low-cristobalite SiO₂(101) with 4.9 single silanol groups per square nanometre, reaction O-GaCl2* + H → O-GaCl* + HCl (ligand's removal by a hydrogen atom; following O-H* + GaCl3 → O-GaCl2* + HCl; the grafted Ga is bonded to one O and one OH of the surface), 1.63 nm² cell by ωB97M-V//r2SCAN+rVV10 (remark: not checked against measurements) → E_ads of the unreacted molecule (negative = bound) 0.02 eV, E(separated products) − E(separated reactants) -0.01 eV, reaction energy from separated reactants to adsorbed products, before desorption -0.37 eV, desorption energy of the gaseous product 0.37 eV
fluorine-covered germanium (001) 2×1 surface, reaction H2(g) + F* → H* + HF(g) (exchange with a surface group; the two bonds swap partners) at a surface Ge atom, 2.56 nm² cell by r2SCAN+rVV10 (remark: not checked against measurements) → E_ads of the unreacted molecule (negative = bound) -0.10 eV, E(separated products) − E(separated reactants) 0.15 eV, reaction energy from separated reactants to adsorbed products, before desorption -0.40 eV, desorption energy of the gaseous product 0.55 eV
otherwise H-terminated Si(001)-(2×1), reaction Ga(C2H5)3(g) → Ga(C2H5)2* + C2H5* (dissociative adsorption) at neighbouring atoms of two dimers in one row (bare Si and bare Si), 2.36 nm² cell by RPBE//r2SCAN+rVV10 (remark: not checked against measurements) → E_ads of the unreacted molecule (negative = bound) 0.03 eV, reaction energy relative to the separated reactants -2.13 eV